First-principles data

Ga(CH5N)H3 in the solid state (where CH5N has the SMILES string CN), C2/c molecular crystal with 4 formula units in the primitive unit cell / rev-vdW-DF2 / d_avg(Ga–N) 2.063 Å / smallest intermolecular H–H separation 1.83 Å / minimum intermolecular N–H distance 2.83 Å / minimum intermolecular C–H distance 3.26 Å / smallest intermolecular Ga–Ga separation 4.13 Å
solid Ga2(C5H10N)2H4 (C5H10N has SMILES C1CC[N-]CC1), P21/c molecular crystal with 2 formula units in the primitive unit cell / rev-vdW-DF2 / d_avg(Ga–N) 2.027 Å / smallest intermolecular H–H separation 2.32 Å / minimum intermolecular C–H distance 3.00 Å / smallest intermolecular C–C separation 3.64 Å / minimum intermolecular Ga–C distance 3.87 Å